Simulation summary

The reaction Zr-O + NH3 → Zr-NH2 + H-O of one molecule with one Zr-O bond in amorphous Zr2Al2O7 (at one 2.03 Å bond picked for a low transition state and for a low product, with the attacked Zr bonded to 7 O, and the leaving O to 1 Al and 2 Zr at angles of 104° and 129° to the bond, in the product) was studied in r²SCAN+rVV10 (remark: a learned potential made the glass; other bonds change too; the attacked bond doesn't fully break), where its Zr–O distance for the scissile bond (attacked to departing atom) equals 2.18 Å, its internuclear distance r between the attacked zirconium and the nitrogen of the attacking molecule equals 2.51 Å, its distance between the N of the molecule and the transferred H equals 2.13 Å and its O(leaving)–H(transferred) distance equals 1.02 Å.